{"formula": "NiZnAl4", "sg": "P4/mmm", "xc": "r²SCAN", "bulk elastic modulus [GPa]": 99}
{"formula": "Zr3O", "sg": "No. 155", "xc": "r²SCAN", "net spin moment [Bohr magnetons per atom]": 0.00}